{"formula": "thermal ALD of Ru on Ru(0001) from Ru(MeCp)2, then HI, then H2", "case": "doses: 10 Pa for 2 s then 100 Pa for 10 s then 100 Pa for 10 s, with 5 s purges", "xc": "a mean-field microkinetic model on RPBE//rev-vdW-DF2 (worse than guessing on published processes)", "remark": "this model missed its lab check; the model has no sink for the precursor's carbon, so any that stays limits growth; no growth of Ru; that may be false, as this functional puts deposition too far uphill", "net number of Ru atoms deposited per unit area per cycle at 100 °C [atoms/nm²]": 0.00, "net number of Ru atoms deposited per unit area per cycle at 200 °C [atoms/nm²]": 0.00, "net number of Ru atoms deposited per unit area per cycle at 300 °C [atoms/nm²]": 0.00, "net number of Ru atoms deposited per unit area per cycle at 400 °C [atoms/nm²]": 0.00}
{"formula": "wet chemical oxidation of the Ge-Si bond in SiGe (cluster model GeH(SiH₃)F-SiH₃) by HO₂⁻ in water", "case": "3 more waters included explicitly, 1 mol dm⁻³ etchant, oxidation proceeds stepwise", "xc": "LC-ωPBE-D3(BJ)/SMD//B3LYP-D4", "remark": "this method missed its lab check; no saddle was found, so a constrained structure stands in for it", "G_rel of the 1st TS (forming Ge–O bond, 25 °C, zero at separated reactants) [kJ/mol]": 25.5}